MgAc₂O₄ (I4/mmm) by HSE06 → lattice constant a 3.945 Å, unit-cell edge length c 13.09 Å
ZrWMoS₆, V_S (q = 0) (next to 2 Mo and 1 W) in a sheet, 27-atom cell by GFN1-xTB (tight binding) → computed gap between the highest occupied and lowest unoccupied levels 0.172 eV
NaBa4CuC2O10 (I-42m), neutral Ba vacancy, 36-atom cell, from the pure elements by SCAN+rVV10 (remark: doubtful: it includes the strain energy of another functional's geometry) → E_f 8.30 eV
Mg₂Hf₂Pt₃ (R3m), Hf_Mg (q = 0) (13-fold site), 28-atom cell, from the pure elements by MS-B86bl (remark: doubtful: it includes the strain energy of another functional's geometry) → E_f 0.53 eV
InAl3As2P2 (Pmm2) by PET-OMat-S (machine-learned potential) → aggregate shear-wave velocity VS 3.273 km/s, ΘD (elastic) 378.7 K
SnZrO3 (R-3), neutral O vacancy, 40-atom cell by r2SCAN+rVV10 → mean radial shift ⟨Δr⟩ of the defect's first neighbours (negative if inward) -0.039 Å, largest atomic shift in the host crystal 0.293 Å
Zr₆BiSb (Pm3̄), Sn_Sb, 1 in 8 by r2SCAN → lattice constant a 5.653 Å, ⟨d⟩ from the doped site to its 12 NNs 3.186 Å, ΔV_atom/V_atom 0.105 %
HfSn₄SSe₉, ultrathin sheet by optB86b-vdW (remark: doubtful) → E_vac − E_VBM 5.99 eV
YSc₄ (I4/m) by PBEsol → K0 51 GPa
Sn₂Ge₃C(1 0 0) (Imm2), 5.8 Å film by HSE06 (remark: doubtful: it includes the strain energy of another functional's geometry) → specific surface energy 0.71 J m-2
Ga₂AlAs₃(1 0 0) (C2), 18.0 Å film by PBEsol+D3 → E_vac − E_VBM 4.97 eV
gamma-Ni₂SiO₄, Ir_Si, 1 in 4 by PBEsol (remark: doubtful: the moment doesn't fit the electron count, so bands are partly filled on this k-mesh) → net spin magnetisation per cell 12.19 μ_B, maximum spin magnetic moment on a single atom 1.424 μ_B